Computed values

Crystal & Space group & System & Theory & Remark & Result \\
\hline
BiSbSeTe2 & R3m & - & PBEsol+D3(BJ) & doubtful: it includes the strain energy of another functional's geometry & ΔH$_{f}$ -0.2 eV/atom \\
bcc iron & Im$\bar{3}$m, no. 229 & (111) slab, 10.5 Å slab & GGA-PBE & - & net magnetization 2.2 μ_B/atom \\